monoclinic HfO<sub>2</sub>(001) slab supported on non-crystalline SiO<sub>2</sub>, O atom (bonded to 1 H at 0.98 Å, 1 Si at 1.67 Å and 1 Hf at 2.39 Å; bonded to the added H; 0.8 Å into the amorphous SiO2 from the interface) at interstitial H (charge +1; 1.7 Å into the amorphous SiO2 from the interface) in a stack
functional: PBEsol ΔSCF on HSE06 geometries
remark: atoms' shifts narrowly missed their lab check; one small model of the interface
O 1s binding energy shift with respect to the same atom without the defect: 2.96 eV
initial-state O 1s binding energy shift relative to the same atom in the defect-free structure: 2.29 eV
final-state contribution to the O 1s core-level shift relative to the same atom without the defect: 0.67 eV

wurtzite ZnO in P63mc, Mg on Zn's site next to Si on Zn's site, charge +2, Cs symmetry
functional: PBEsol at r2SCAN's lattice
remark: further local modes may be missing
average distance between the defect Si atom and 4 neighboring O atoms: 1.675 Å
average distance between the defect Mg atom and 3 neighboring O atoms: 1.957 Å

layered hexagonal GaN co-doped with 8.33 cat% Zn and 8.33 cat% Ti, held flat, clamped to the wurtzite phase's (0001) plane at -2% biaxial strain, one quasi-random Ga40Zn4Ti4N48 cell
functional: PBEsol
remark: not checked against measurements
total energy relative to the wurtzite-structure film: 547.8 meV per formula unit

amorphous ZrF4, reaction Zr* + 4 F* + Si(CH3)3(OCH3)(g) → Zr vacancy + ZrF3(OCH3)(g) + SiF(CH3)3(g) at a top Zr atom (originally bonded to 6 F), 1.39 nm² cell
functional: HSE06-D3(BJ)//r2SCAN+rVV10
remark: r2SCAN+rVV10 missed its lab check on which materials etch; one site of one small amorphous model
ΔE<sub>rxn</sub> per atom removed (overall reaction): 2.55 eV

SrTiO<sub>3</sub> in the cubic Pm-3m structure with 6.25% of the Sr atoms replaced by Ce (1.0×10²¹ cm⁻³), periodic array of neutral dopants, at the undoped r2SCAN lattice, no spin-orbit coupling
functional: LAK on r2SCAN geometries
remark: the same calculation in HSE06 missed its lab check; forms that distort the whole host were lower
calculated band-gap change ΔE<sub>g</sub> for jellium electron doping of the pure host to the same carrier concentration: 0.090 eV
m*<sub>e</sub>,opt of the undoped host at matched carrier density with jellium compensation: 0.772 mₑ
unscreened plasma frequency of the undoped host with the same number of electrons in a jellium background: 1.37 eV

Si diffusion along the Σ7 (321)[-111] symmetric tilt grain boundary in bcc Mo
functional: PBEsol
remark: the same calculation in r2SCAN missed its lab check
diffusion barrier of the Si_MoV_Mo pair along [-111]: 1.69 eV
diffusion barrier of the Si_MoV_Mo pair along [1-45]: 2.58 eV
diffusion barrier of the Si interstitial or interstitialcy along [-111]: 0.29 eV
diffusion barrier of the Si interstitial or interstitialcy along [1-45]: 3.14 eV

titanium monocarbide (TiC) in Fm-3m, #225, N bound to the Ti vacancy, N next to 5 Ti, host C displaced off the lattice sites, including the vacancy's formation, N taken from N2 gas, removed Ti referred to the pure element
functional: r2SCAN+rVV10 on rescaled r2SCAN geometries
remark: not checked against measurements
dissolution energy neglecting zero-point vibrations: 4.21 eV
heat of solution with the ZPE correction calculated in r2SCAN: 4.23 eV

ScCl<sub>3</sub> + Si<sub>2</sub>Cl<sub>6</sub> → Sc(SiCl<sub>3</sub>)Cl<sub>2</sub> + SiCl<sub>4</sub> (silylation, gas phase)
functional: ωB97M-V//ωB97X-D3(BJ)
remark: not checked against measurements
enthalpic barrier at 298 K from infinitely separated reactants along the singlet reaction path: 64.6 kJ/mol

cubic boron arsenide in F-43m, #216, Mo<sub>B</sub>, neutral, 1 unpaired electron, 1e20 defects/cm³
functional: HSE06 (partly with r2SCAN force constants) + T-matrix and Boltzmann transport
remark: the same calculation in r2SCAN missed its lab check; leaves out scattering by the defect's spin or reorientation; rough, as its electronic state depends on the k-points
average rate of phonon scattering by defects at 1.5 THz: 1.1 ns⁻¹
average rate of phonon scattering by defects at 2 THz: 5.8 ns⁻¹
average rate of phonon scattering by defects at 3 THz: 280 ns⁻¹
average rate of phonon scattering by defects at 4 THz: 94 ns⁻¹
average rate of phonon scattering by defects at 6 THz: 80 ns⁻¹
average rate of phonon scattering by defects at 8 THz: 46 ns⁻¹

hydroxyl-free, siloxane-reconstructed α-quartz SiO<sub>2</sub>(0001) surface, Cl atom (bonded to Si of the surface) of the adsorbed product of the step HfCl4 → HfCl3* + Cl*, coverage 0.70 per nm²
functional: r2SCAN ΔSCF on r2SCAN+rVV10 geometries
remark: not checked against measurements; the product may have lower forms
Cl 2p3/2 XPS chemical shift referenced to the Cl atom bonded to Hf in the free HfCl<sub>4</sub> molecule: -0.50 eV
initial-state contribution to the chlorine 2p3/2 chemical shift from chlorine bonded to hafnium in HfCl<sub>4</sub> vapour: 0.09 eV
electronic relaxation part of the chlorine 2p3/2 XPS shift, referenced to Cl attached to Hf in HfCl<sub>4</sub> vapour: -0.59 eV

monoclinic ZrO2 in P21/c, Ca on Zr's site next to a vacancy of O, charge +1, spin 1/2, on the O site with 3 Zr at a mean 2.09 Å, about C1 symmetry, nucleus: O with 3 Zr at 2.03 to 2.17 Å, 2.96 Å from the atom with the most spin
functional: r2SCAN on HSE06 geometries
remark: this charge is never the stable one; in a test radical the isotropic part was over 25% off the all-electron value
¹⁷O Fermi contact term: -4.19 MHz
anisotropic part b of the ¹⁷O hyperfine interaction (A∥ = a<sub>iso</sub> + 2b): -4.73 MHz

amorphous form of Ga<sub>2</sub>O<sub>3</sub>, Ga atom (bonded to 4 O at 1.83 to 1.87 Å) (the lower in coupling of 2 such), defect-free, quenched sample 6
functional: r2SCAN with semicore states
remark: such values missed their lab check; a learned potential made the glass
⁷¹Ga quadrupole coupling C_Q (eQV_zz/h): -15.1 MHz

CF<sub>3</sub>CHO(ads) on Rh(100)
functional: detailed balance with unit sticking on optB88-vdW//rev-vdW-DF2
remark: the same calculation in rev-vdW-DF2 missed its lab check on binding energies
log10(k<sub>d</sub>/s⁻¹) for desorption at 200 °C: 2.4
log10(k<sub>d</sub>/s⁻¹) for desorption at 300 °C: 5.1
log10(k<sub>d</sub>/s⁻¹) for desorption at 400 °C: 7.0

polar orthorhombic (Pca21) ZrO2 with Y on 6.25% of the cation sites and Mo on 3.12% of the cation sites, stress-free, one quasi-random Zr29Y2MoO64 cell, lowest unconstrained path found for polarization reversal in 32 formula units
functional: HSE06 on r2SCAN+rVV10 geometries
remark: not checked against measurements
ferroelectric switching barrier: 15.1 meV per formula unit

hydroxylated rutile SnO2(110), with 4.7 terminal OH and 4.7 bridging OH per nm², C atom (in C2H6Ga; bonded to 3 H and Ga; one of 2 alike) of the adsorbed product of the step O-H* + GaMe3 → O-GaMe2* + CH4, coverage 0.78 per nm²
functional: r2SCAN on r2SCAN+rVV10 geometries
remark: the product may have lower forms
C Bader charge (ground state): -0.45 e
Bader charge on core-ionised C, counting the hole's positive charge: -1.25 e
Bader electron gain ΔN of the adsorbate in response to core ionization (overestimates the transferred charge): 0.15
max–min spread in initial-state C 1s chemical shifts among like atoms: 0.12 eV

single Al adatom at a B-type step on Al(111) with Ag in every other edge site
functional: PBEsol
remark: the same calculation in r2SCAN+rVV10 missed its lab check on metal adatoms; the adatom is metastable, as it's lower once it enters or rearranges the surface; the added element's arrangement is assumed
atomic adsorption energy at the ascending step edge, relative to the free atom (negative if bound): -3.480 eV

IGZO (InGaZnO<sub>4</sub>), oxygen recoil atom, layered, Ga/Zn-ordered structure, axes b < a < c, bonded to 3 In and 1 Zn, 182-atom cell at 0 K, kicked along [0.54 -0.85 1], 38° from pointing at a bonded neighbour, on a line that passes 0.7 Å from the O atom 4.7 Å ahead, one trajectory after a recoil of 18.8 eV
functional: PBEsol on r2SCAN geometries
remark: not checked against measurements
excess energy of the relaxed damaged cell over the undamaged cell: 5.56 eV

rutile germanium oxide, Cr<sub>Ge</sub>, charge +1, spin 1/2, about D2h symmetry, nucleus: O with 1 Cr at 1.88 Å and 2 Ge at 1.91 Å, 1.88 Å from the atom with the most spin, mean of 2 alike
functional: PBEsol on HSE06 geometries
¹⁷O Fermi contact term: 1.93 MHz
anisotropic part b of the ¹⁷O hyperfine interaction (A∥ = a<sub>iso</sub> + 2b): -1.25 MHz
¹⁷O quadrupolar coupling constant C<sub>Q</sub>: 5.42 MHz
Voronoi spin population of the atom: -0.021 electrons

calcium and niobium co-doped tetragonal-phase ZrO<sub>2</sub> (P42/nmc), at 6.25% and 12.5% of cation sites, respectively, stress-free, one quasi-random Zr26Nb4Ca2O64 cell
functional: LDA
remark: the same calculation in r2SCAN+rVV10 missed its lab check
total energy difference with respect to the polar Pca2_1 polymorph: 3.8 meV per formula unit

hafnium disilicide (HfSi<sub>2</sub>) in Cmcm, #63, N<sub>i</sub>–V<sub>Si</sub> center, vacancy on the 4c Si site whose nearest neighbor is Si at 2.39 Å
functional: r2SCAN + defect scattering theory
remark: not checked against measurements
direction-averaged residual resistivity per atomic percent in the dilute limit: 60.3 μΩ cm per at.%
Δρ<sub>0</sub>,a/c in the dilute limit: 37.5 μΩ cm per at.%
Δρ<sub>0</sub>,b/c in the dilute limit: 105 μΩ cm per at.%
c-axis residual resistivity per atomic percent in the dilute limit: 38.4 μΩ cm per at.%

gaseous BCl2(OSiMe3), name: dichloro(trimethylsiloxy)borane
functional: G0W0@ωB97X-D3(BJ)//ωB97X-D3(BJ)
remark: not checked against measurements
ionization energy of occupied level 16, counted from the highest, degenerate levels grouped: 22.5 eV
ionization energy of occupied level 17, counted from the highest, degenerate levels grouped: 23.4 eV
ionization energy of occupied level 18, counted from the highest, degenerate levels grouped: 25.2 eV
ionization energy of occupied level 19, counted from the highest, degenerate levels grouped: 26.0 eV
ionization energy of occupied level 20, counted from the highest, degenerate levels grouped: 31.7 eV

BN in the cubic F-43m structure with 6.25% of the N atoms replaced by Si (5.3×10²¹ cm⁻³), periodic array of neutral dopants, at the undoped r2SCAN lattice, site symmetry -43m, no spin-orbit coupling
functional: HSE06 on r2SCAN geometries
remark: not checked against measurements; another form is close in energy, and other methods may prefer it; its carriers are neither clearly free nor bound
E<sub>C</sub>(doped) − E<sub>C</sub>(undoped) with the host cores aligned: 0.021 eV
Bloch character retained by the conduction band edge: 95 %
proportion of the CBM wavefunction residing on Si: 8.1 %

beta-Si3N4 in P63/m, Sc on Si's site, charge 0, spin 1/2, about Cs symmetry, nucleus: Sc with 4 N at 1.97 to 2.06 Å, part of the defect, 2.06 Å from the atom with the most spin
functional: HSE06
Voronoi spin population of the atom: -0.006 electrons
l = 0 projected spin population in the atom's PAW sphere: -0.002 electrons
integrated p spin density inside the atomic PAW sphere: 0.001 electrons
N<sub>d</sub>↑ − N<sub>d</sub>↓ in the atom's PAW sphere: -0.009 electrons

As on Si's site near the interface of SiO2 on the polar faces of 4H-SiC, 2.5 Å into the amorphous SiO2 from interface 2, the C face, (000-1), of 4H-SiC against SiO2, at a site bonded to 1 C + 3 O
functional: TASK
remark: one site in one model; the same calculation in HSE06 missed its lab check
(0/-1) charge transition level above the VBM of 4H-SiC: 1.86 eV

adsorbate-free cubic-phase TaN(100) with structural distortion, N atom (bonded to 3 C, and to Ta of the surface) of intact adsorbed NMe3, coverage 0.65 per nm²
functional: r2SCAN ΔSCF on r2SCAN+rVV10 geometries
remark: not checked against measurements; the thin slab distorts; the surface is metastable, as it has a lower form; the slab is probably too thin, so it may be 0.4 eV off
initial-state part of the N 1s shift (relative to N bonded to 3 C in gaseous NMe3, after adding the adsorbate-free surface's work function): 2.42 eV

HfZrO4 in Pc, vacancy of O next to interstitial H, on the O site with 2 Hf + 1 Zr neighbours at a mean 2.11 Å, net spin 0 μB at charge +3 and 1 μB at charge +2
functional: HSE06
remark: one charge is never the lowest (negative U); the pair isn't bound at some charges; the host also self-traps holes; such energies were too low in their lab check
vertical emission energy for radiative hole capture at charge state +2: 2.54 eV
vertical photoionization energy for hole emission from charge state +3: 4.90 eV

antipolar orthorhombic (Pbca) Hf0.25Zr0.75O2 with La on 12.5% of the cation sites and compensating vacancies on 3.12% of the O sites, stress-free, one quasi-random Zr21Hf7La4O62 cell
functional: HSE06 on r2SCAN+rVV10 geometries
remark: not checked against measurements
calculated E<sub>gap</sub> (counting any defect levels): 5.3 eV

ferroelectric orthorhombic hafnium dioxide, Sc<sub>Hf</sub>–H<sub>i</sub> center, charge -1, spin 1/2, about C1 symmetry, nucleus: Hf with 7 O at 2.05 to 2.22 Å, 4.68 Å from the atom with the most spin
functional: r2SCAN on HSE06 geometries
remark: this charge is never the stable one; the electron may be partly the host's own
Voronoi spin population of the atom: 0.016 electrons

wurtzite gallium(III) nitride, In<sub>Ga</sub>–V<sub>N</sub> center, charge 0, spin 1/2, about Cs symmetry, nucleus: N with 4 Ga at 1.93 to 1.96 Å, 3.85 Å from the atom with the most spin, mean of 2 alike
functional: DD-PBE0 on HSE06 geometries
¹⁴N Fermi contact hyperfine constant: 12.5 MHz
nitrogen-14 anisotropic hyperfine parameter (A∥ − a)/2: 0.95 MHz
¹⁴N NQCC: 0.41 MHz
Voronoi spin population of the atom: 0.022 electrons

amorphous 3:2:1 indium-gallium-zinc oxide, Ga atom (with a share of the trapped electrons; neighbours O at 1.89, 1.93 and 1.93 Å; nearest metal Zn at 2.51 Å; 1.71 Å from the defect) at an O vacancy (charge 0; the missing O was bonded to 1 Ga and 3 Zn; nearest metals Zn at 1.6 Å, Ga at 1.7 Å, Zn at 2.3 Å, Zn at 2.5 Å and In at 3.2 Å)
functional: LAK ΔSCF on r2SCAN geometries
remark: not checked against measurements; a learned potential made the glass
E<sub>B</sub>(Ga 2p) − ⟨E<sub>B</sub>(Ga 2p, defect-free film)⟩: -0.79 eV

zinc-blende indium(III) phosphide in F-43m, #216, Be<sub>In</sub>–P<sub>In</sub> center, charge 0, Cs symmetry, local vibrational mode: the 3rd highest of 13 found about its light atoms
functional: r2SCAN
remark: further local modes may be missing
harmonic vibrational wavenumber: 397 1/cm
harmonic vibrational frequency (64-site supercell, single k-point): 399 1/cm

aqueous-phase HF<sub>2</sub>⁻ + SiF<sub>3</sub>-SiH<sub>2</sub>CH<sub>3</sub> step cleaving the Si-Si bond (cluster representation of carbon-doped silicon), 3 further explicit waters, etchant at 1 mol/L, associative path
functional: ωB97M-V/SMD//B3LYP-D4
remark: this method missed its lab check
first transition-state free energy referenced to the reactants at infinite separation (silicon–fluorine bond formation, 25 °C): 13.3 kJ/mol
Gibbs energy change from the separated reactants to the first intermediate (adduct) at 25 °C: -13.2 kJ/mol
relative Gibbs energy of TS2 (Si-F formation and H transfer, 25 °C, separated reactants = 0): 13.8 kJ/mol
Gibbs free energy of the second intermediate (adduct) relative to the separated reactants at 25 °C: 8.0 kJ/mol
Gibbs energy of the third transition state relative to the separated reactants (Si-Si breaks and 2 H transfers, 25 °C): 73.3 kJ/mol
product-complex free energy at 25 °C, referenced to the free reactants: -155.1 kJ/mol